Computed values

Formula & Space group & Method & Calculated band-gap energy [eV] \\
\hline
CdZnPBr & #33 & hybrid DFT (HSE06) & 2.41 \\
PbIn$_6$Hf(BO$_3$)$_8$ & #148 & DD-r2SCANH with spin-orbit coupling & 5.01 \\